First-principles data

LiPF6·3H2O(20-21) in P6_3mc, No. 186
functional: r²SCAN+rVV10
surface energy: 0.26 J/m2